* N_O with added H near the a-Al₂O₃/a-InGaZnO₄ interface, z = 2.7 Å into amorphous InGaZnO₄, with z = 0 at interface 2: HISS (remark: one site in one model; not checked against measurements) energy required to remove the H atom to a free neutral atom at fixed defect charge 0 4.68 eV
* V_O–H complex near the a-SiO₂/a-InGaZnO₄ interface, z = 0.3 Å into amorphous SiO₂, with z = 0 at interface 1: HSE06 (remark: one site in one model; a nearby site is lower; a lower state of another sort isn't counted; not checked against measurements) H binding energy with EF at the conduction band edge of a-InGaZnO₄ (free-atom reference, positive = bound) 3.45 eV